niobium trisulfide (NbS₃) (P2₁/m), (0 0 1) surface | r²SCAN+rVV10 | surface energy per unit area: 0.19 J/m^2
Ba₉Bi₂Te₆ (P2₁/c), (0 1 0) surface | r²SCAN+rVV10 (remark: may be polar) | surface energy per unit area: 0.59 J/m^2
W₃₅C₃₆ (Cm), (1 1 1) surface | r2SCAN | surface energy per unit area: 3.57 J/m^2
sylvanite AgAuTe₄, (0 1 1) surface | r²SCAN+rVV10 | surface energy per unit area: 0.47 J/m^2
LiSrAl2N3 (P63/mmc), (10-10) surface | r2SCAN | surface energy per unit area: 0.71 J/m^2
GeS2 (I212121), (013) surface | r²SCAN+rVV10 (remark: may be polar) | surface energy per unit area: 0.40 J/m^2
Cu₂SeS (R3m), (0001) surface | r2SCAN (remark: perhaps lowered by a distortion) | surface energy per unit area: 0.10 J/m^2
Rh₂Pd₂ZnIn₃ (Pn3̄m), (3 2 1) surface | r²SCAN+rVV10 | surface energy per unit area: 1.46 J/m^2
CsNa2As (Pmmn), (102) surface | r²SCAN+rVV10 | surface energy per unit area: 0.38 J/m^2
Nb₄CoGa (P4/mcc), (1 0 1) surface, spin-restricted | r2SCAN | surface energy per unit area: 2.51 J/m^2
sodium hafnate (Na₂HfO₃) (C2/m), (1 0 1̄) surface | r2SCAN | surface energy per unit area: 0.86 J/m^2
Ho₃Pt₂ (P4/mbm), (1 0 0) surface | r2SCAN | surface energy per unit area: 1.21 J/m^2